Formula  Space group  Case  Method  Result
CdZnO2  P3m1  -1.5% biaxial strain in the (0001) plane  PET-OMAD-S (machine-learned potential)  energy relative to the unstrained cell 2.876 meV/atom; mean in-plane stress, positive in tension -2.162 GPa
hexagonal diamond elemental silicon  P6₃/mmc  -2.25% (0001) biaxial strain  DFT-PBEsol  energy relative to the unstrained cell 14.96 meV/atom; mean in-plane stress, positive in tension -5.419 GPa
ScLuO₃  P3m1  +3.6% (0001) biaxial strain  SevenNet-0 (machine-learned potential)  energy relative to the unstrained cell 24.23 meV/atom; mean in-plane stress, positive in tension 8.642 GPa
Al₈AsP₃Sb₄  R3m  uniaxial strain ∥ [112̄0]: +1%  SevenNet-0 (machine-learned potential)  energy relative to the unstrained cell 0.481 meV/atom; uniaxial stress, positive in tension 0.619 GPa
D022 VNi₃  -  uniaxial strain ∥ [001]: +0.5%  MEAM (force field)  energy relative to the unstrained cell 0.240 meV/atom; uniaxial stress, positive in tension 1.302 GPa
In3Ga2P5  R3m  -0.75% uniaxial strain along [11-20]  PET-OMat-S (machine-learned potential)  energy relative to the unstrained cell 0.429 meV/atom; uniaxial stress, positive in tension -0.736 GPa
WZ gallium monoarsenide  -  uniaxial strain ∥ [0001]: +3.6%  DFT-PBE  energy relative to the unstrained cell 11.45 meV/atom; uniaxial stress, positive in tension 4.200 GPa
zinc-blende SnSi  -  -4.5% (111) biaxial strain  DFT-PBEsol  energy relative to the unstrained cell 52.47 meV/atom; mean in-plane stress, positive in tension -7.159 GPa
InGa3PAs3  Pm  -1.5% uniaxial strain along [010]  DFT-PBEsol  energy relative to the unstrained cell 1.825 meV/atom; uniaxial stress, positive in tension -1.599 GPa
half-Heusler TiPtSn  -  +1.5% (001) biaxial strain  DFT-r2SCAN  energy relative to the unstrained cell 5.232 meV/atom; mean in-plane stress, positive in tension 3.067 GPa
CsCaI₂Br  Pmmm  -2% (001) biaxial strain  RPBE  energy relative to the unstrained cell 3.638 meV/atom; mean in-plane stress, positive in tension -0.612 GPa
La₃Si₂  P4/mbm  (001)-plane biaxial strain: -2.4%, cell clamped out of plane  SevenNet-l3i5 (machine-learned potential)  energy relative to the unstrained cell 15.05 meV/atom; mean in-plane stress, positive in tension -3.731 GPa
scandium orthoaluminate  R3c  -1.5% (0001) biaxial strain  rigid-ion Morse (force field)  energy relative to the unstrained cell 7.055 meV/atom; mean in-plane stress, positive in tension -7.629 GPa
Hf₃C₂N  C2/m  +2.25% (010) biaxial strain  PET-OMAD-S (machine-learned potential)  energy relative to the unstrained cell 18.58 meV/atom; mean in-plane stress, positive in tension 10.86 GPa
Fe₇Ni  Im3̄m  uniaxial strain ∥ [110]: -3%  MACE-MPA-0 (machine-learned potential)  energy relative to the unstrained cell 7.620 meV/atom; uniaxial stress, positive in tension -6.567 GPa
VRh₂Sn  I4/mmm  +1% (001) biaxial strain  PET-OMat-S (machine-learned potential)  energy relative to the unstrained cell 2.490 meV/atom; mean in-plane stress, positive in tension 2.450 GPa